Simulation summary

According to scalar-relativistic r2SCAN, an isolated pair of neutral Ne and Pb atoms (lowest electronic state found, head-on collision, by centre-of-mass energy) (remark: not checked against measurements) has a r_min(E = 300 eV) of 0.770 Å, a r_min(E = 1000 eV) of 0.540 Å and a r_min(E = 3000 eV) of 0.3688 Å.

At the DFT (LDA) level, Al/F co-substituted rutile TiO2 (1 Ti-site Al and 1 O-site F per 8 f.u.) (configuration: lowest energy found, film: (110) pseudomorphic on RuO2, space group: Cm, axes: ideal rutile with a ≤ b, single domain, 0 K, fixed strain) (remark: the same calculation in r2SCAN+rVV10 missed its lab check; the cell is polar, so this may be a frozen ferroelectric's response; r2SCAN+rVV10 missed a lab check of how strain shifts anatase's soft mode; undoped rutile TiO2 comes out much too soft) shows an out-of-plane induced polarization at 1 MV/cm (softer sense) of 14.88 μC/cm² and a volumetric energy storage density (ESD) at 1 MV/cm across the film thickness in the softer bias polarity of 6.61 J/cm³.

At the r2SCAN+rVV10 level, one Cu adatom on freestanding monolayer h-BN with a single V_B, in-plane lattice expanded by 6% biaxially (adsorption site, 71-atom periodic sheet) shows a highest occupied level relative to vacuum on the atom side of -6.11 eV and a bottom empty electronic level, measured from the vacuum level on the side where the atom sits of -5.08 eV.

According to CCSD(T)//ωB97X-D3(BJ), the dissociation of CH2ClCH2Cl into CH2ClCHCl and H in the gas phase (parent molecule: 1,2-dichloroethane) (remark: not checked against measurements) has a bond dissociation energy D_0 of 4.14 eV.

According to rev-vdW-DF2//r2SCAN+rVV10, SiH3(NiPr2)/a-HfO2 with 6.7 surface OH groups per nm² (adsorbed without dissociation, 0.84/nm²) (remark: not checked against measurements; one small patch, and a learned potential made the glass) has an electronic adsorption energy ΔE_ads, exothermic negative of -0.82 eV.

According to DFT-r2SCAN, a Zn atom (bonded to 5 O; to 6 O without the defect; 3.47 Å from the defect) at an O vacancy holding one H (charge +1; as H on metal; the missing O was bonded to 2 In, 1 Ga and 1 Zn; nearest metals In at 1.8 Å, Zn at 2.2 Å, Ga at 2.2 Å, In at 2.5 Å and Zn at 3.4 Å) in amorphous In-Ga-Zn oxide (In:Ga:Zn = 1:3:6) (remark: not checked against measurements; a learned potential made the glass; includes a lasting rearrangement of the glass; without the cell's charged background, about 0.2 eV higher per unit of positive charge; with the core hole its sign may differ) has a ΔEB(Zn 1s, initial state) with respect to the pristine-film Zn average of 0.05 eV and a Zn 1s binding energy shift without final-state effects, relative to the same atom in the absence of the defect of 0.27 eV.

At the r2SCAN+rVV10 level, polar orthorhombic (Pca21) HfO2 with Ba on 3.12% of the cation sites and compensating vacancies on 1.56% of the O sites ((111) film at -3% biaxial strain, one quasi-random Hf31BaO63 cell, uniform polarization reversal through the tetragonal structure) (remark: the tetragonal structure is no minimum here, so the path may pass by others) shows a cell volume per cation at the saddle point of 32.72 Å^3 and a calculated E_gap (at the transition state) of 3.67 eV.

According to HSE06 on r2SCAN geometries, an O atom (neighbours Ga at 1.80 Å (which has 3 O), Ga at 1.87 Å (4 O), In at 2.37 Å (5 O); 2.24 Å from the defect) at an O vacancy (charge +1; the missing O was bonded to 2 In, 1 Ga and 1 Zn; nearest metals Ga at 1.6 Å, Zn at 2.0 Å, In at 2.1 Å, In at 2.5 Å and Zn at 3.3 Å) in melt-quenched amorphous InGaZnO4 (quench rate 3 K/ps) (remark: a learned potential made the glass; this form is never the stable one in HSE06) has a Ns↑ − Ns↓ in the atom's PAW sphere of 0.005 electrons and a p spin population ρp inside the atom's PAW sphere of 0.058 electrons.

According to RPBE//r2SCAN+rVV10, the reaction BH3(g) + H* → BH2* + H2(g) (exchange with a surface group; the two bonds swap partners) at a surface Si atom on hydrogen-terminated Si(001)-2×1 surface with one carbon atom just beneath the reaction site (periodic surface cell, 2.36 nm²) (remark: not checked against measurements; a barrierless path may exist; a higher saddle may lie on the way; the saddle covers only a later part of the step; the saddle may be that of another motion) has an activation barrier from the start of the path of 0.33 eV, an ETS relative to separated reactants of 0.17 eV and an Ea,rev (from adsorbed products) of 0.17 eV.

At the DFT-r2SCAN level, Zn-substituted InAs (F-43m, 1.56% Zn occupancy on the In site, 2.8×10²⁰ cm⁻³) (without spin-orbit coupling, r2SCAN+rVV10 cell size and shape kept as before doping, periodically spaced neutral dopants) (remark: not checked against measurements) shows a Fermi level depth below the valence band maximum (undoped host, rigid-band approximation, same hole concentration) of 0.115 eV and a N(EF) of the undoped host with rigid bands at the same hole concentration of 3.7e+21 per eV per cm³.

At the harmonic transition-state theory on r2SCAN+rVV10//rev-vdW-DF2 level, BN(C(CH3)(NCH3))(CH3)* + H* formation from BHN(C(CH3)(NCH3))(CH3)* on a (10-15)-oriented Ru surface (remark: the same calculation in rev-vdW-DF2 missed its lab check on barriers) shows a log₁₀(k_−1/s⁻¹), reverse step, per site with θ = 1 for each reacting adsorbate, T = 300 °C of 7.7.

At the ωB97X-D3(BJ) level, gaseous Bi(NH2) (name: amidobismuth) shows an E_ZPE of 0.657 eV.

At the ωB97M-V//ωB97X-D3(BJ) level, gaseous Ge(SiH3)2 (name: bis(silyl)germanium) shows a VIE of 8.55 eV.

According to harmonic transition-state theory on rev-vdW-DF2, SiH2I(ads) → SiHI(ads) + H(ads) on CoSi(100) with mixed Co/Si termination (remark: this method missed its lab check on barriers; a bond is so stretched that an adsorbate may be little more than its pieces) has a log₁₀(k_−1/s⁻¹), reverse step, per site with θ = 1 for each reacting adsorbate, T = 300 °C of 12.3.

At the rev-vdW-DF2//r2SCAN+rVV10 level, the reaction Cu(N2H4)* + 2 Cl* → Cu vacancy + CuCl2(N2H4)(g) at a top Cu atom (originally bonded to 4 Cl) on CuCl2 (001) (1.67 nm^2 surface supercell) (remark: not checked against measurements; a lower magnetic state may exist; a state may be metastable; its electronic state is in doubt) shows an energy to desorb the etch product of 2.28 eV.

According to CCSD(T)//ωB97X-D3(BJ), the gas-phase ligand-exchange reaction GeCl4 + SiH3N(CH3)2 → GeCl3N(CH3)2 + SiH3Cl (remark: not checked against measurements; part of the path wasn't followed, so the barrier may be higher; its basis overbinds saddles with such heavy atoms, so the barrier is probably too low) has an enthalpy barrier at 298 K with respect to the free reactants on the singlet potential energy surface of 52.4 kJ mol⁻¹.

According to RPBE on rescaled rev-vdW-DF2 geometries, O in place of one Cu atom 3.6 Å below the Cu(100) surface (O relaxes off the site) (remark: the same calculation in rev-vdW-DF2 missed its lab check on pure metals) has an energy to replace one copper atom with oxygen, using gaseous H2O minus H2 as the source and solid copper as the sink of 2.97 eV and an E_seg (vs. equivalent site 5.4 Å deep, negative when this site is preferred) of 0.07 eV.

According to PBEsol ΔSCF on r2SCAN+rVV10 geometries, an O atom (in CO; bonded to C) of reacted Cr(CO)6 (split into C5CrO5 (on Ni and Si) and CO (on Ni)) on bare (010) surface of NiSi (space group Pnma, b < a and b < c) (areal coverage of 0.89 per square nanometer) (remark: its lab check passed, but had no case like this; the thin slab distorts; the surface is metastable, as it has a lower form; other products may be lower) has an EB(O 1s) (EF = 0, calibrated to one experimental line) of 532.69 eV.

According to DFT-r2SCAN, the P21/c monoclinic phase of HfO2 with In dopants on 12.5% of cation sites and Ta co-dopants on 12.5% (relaxed lattice parameters and positions (zero stress), one Hf24In4Ta4O64 SQS, no configurational averaging) (remark: not checked against measurements) has an energy relative to the polar orthorhombic Pca2_1 phase of -47.6 meV per formula unit.

According to DFT-HSE06, a pair made of B at the Si position and C at the O position (B_{Si}–C_{O}) in α-quartz silicon(IV) oxide (space group P3_221, no. 154) (charge 0, spin 1/2, about C1 symmetry, nucleus: Si with 3 O at 1.62 to 1.63 Å and 1 C at 1.85 Å, 1.85 Å from the atom with the most spin) (remark: the isotropic part lacks core polarization) has an isotropic ²⁹Si hyperfine parameter A_iso of 55.4 MHz and an anisotropic part b of the silicon-29 hyperfine interaction (where A∥ = a + 2b) of -3.33 MHz.

According to B2GP-PLYP-D3(BJ)//ωB97X-D3(BJ), the dissociation of Al(O)H into AlO and H in the gas phase (remark: not checked against measurements) has a bond dissociation energy D_0 of 3.21 eV.

At the rev-vdW-DF2 level, the reaction NHNH* → 2 NH* on W(110) (remark: not checked against measurements) shows a ΔE of reaction with adsorbates at infinite separation of -2.57 eV.

According to PBE0-D3(BJ)//ωB97X-D3(BJ), the gas-phase electron-impact dissociative ionization e + IrI2 → IrI⁺ + I + 2e (remark: not checked against measurements; includes a large, rough spin-orbit shift) has a 0 K thermochemical threshold energy of 11.40 eV.

At the DFT-r2SCAN level, an In atom (neighbours O at 2.09, 2.13, 2.15, 2.21, 2.28 and 2.41 Å; nearest metal Ga at 3.15 Å; 5.06 Å from the defect) at an O vacancy (charge +1; the missing O was bonded to 2 Ga and 1 Zn; nearest metals Ga at 1.7 Å, Zn at 2.0 Å, Ga at 2.6 Å, Zn at 3.4 Å and Ga at 3.5 Å) in amorphous oxide with a metal composition of In:Ga:Zn = 1:2:1 (remark: a learned potential made the glass; this form is never the stable one in HSE06) shows a Ns↑ − Ns↓ in the atom's PAW sphere of 0.001 electrons, a p spin population ρp inside the atom's PAW sphere of 0.001 electrons and a spin-up minus spin-down d occupation in the atom's PAW sphere of 0.001 electrons.